Calculated properties

compound & space group & case & method & result \\
\hline
SrRu2Ga2B & P4/mmm & 99Ru Mössbauer spectrum & DFT (r2SCAN) & chemical isomer shift of Ru relative to ruthenium metal -0.35 mm/s; electric quadrupole interaction parameter eQV_zz for ruthenium -0.57 mm/s; Ru-site V_zz -7.37 ×10²¹ V/m²; EFG asymmetry parameter η at the Ru site 0.97 \\
C6H8B2O4 & P-1 & - & r2SCAN+rVV10 & effective electron mass along a direction 19° from [010] 0.91 m0; effective mass of electrons in the [1−1−1] direction 1.8 m0; conduction-band effective mass at 20° from [101] 1.9 m0 \\